Compound & Space group & Functional & Remark & Result \\
\hline
rhombohedral Cu₃ScSe₃ & R3̄, no. 148 & HSE06 & - & calculated Eg^dir 1.83 eV \\
cubic As₄Si₃ & P4̄3m, no. 215 & perturbation theory (r2SCAN) & - & electronic dielectric constant supplied to AMSET 13.6 \\
cubic Pd₃S₄ & Fd3̄m, no. 227 & linear response in r2SCAN & - & electron-phonon coupling parameter λel-ph 0.21 \\
orthorhombic GePtS & Pca2₁, no. 29 & Meep, on r2SCAN+rVV10 with the gap of HSE06 & - & wire-grid polarizer extinction ratio at 193 nm 24.0 dB; wire grid polarizer transmission (193 nm) 30 % \\
CSiTi₂ MAX phase & - & isotropic Eliashberg theory in r2SCAN & - & superconducting critical temperature Tc from the isotropic Eliashberg equations 0.3 K \\
tetragonal N₄TiY₄ & I4/m, no. 87 & r2SCAN & - & density 5.57 g/cm3; E_compound − E_competing phases 138 meV/atom; cohesive energy 6.11 eV atom⁻¹; density of states at the Fermi energy 0.36 per eV per atom \\
wollastonite-type CaGeO₃ & - & a photodiode's simulation (drift-diffusion, with HSE06's gap and AMSET on r2SCAN's bands) & - & photodiode f_3dB 3.87 GHz; η × f_3dB 3.87 GHz; saturation photocurrent per unit area 251.5 A/cm²; QE at 193 nm 100 % \\
α-SnO & P4/nmm & Boltzmann equation in r2SCAN+rVV10 & without scattering by electrons & ratio of κL in the most conductive direction to that in the least conductive at 300 K (Boltzmann transport, r²SCAN) 3.30; lowest principal lattice thermal conductivity at 300 K from the phonon Boltzmann equation with r2SCAN force constants 3.63 W/mK; direction-averaged lattice thermal conductivity κL at 300 K from dispersion-corrected r2SCAN 9.2 W/mK \\